First-principles data

an O vacancy near the interface of amorphous Al2O3 on ZnO(11-20) (2.1 Å into the amorphous Al2O3 from interface 1, at a site bonded to 3 Al) was studied in HISS (remark: one site in one model; one charge is only metastable; a charge may be bound only by the small cell; the same calculation in HSE06 missed its lab check), where its +1/0 CTL relative to the ZnO VBM equals 3.96 eV.